C12H12BiI3N2 in P-1, triclinic was studied in r²SCAN shifted to the HSE06 gap with spin–orbit coupling, where its refractive index at 589 nm (at 42° from a) equals 2.00, its refractive index at 589 nm (at 20° from c) equals 2.18 and its refractive index at 589 nm (at 48° from a) equals 2.34.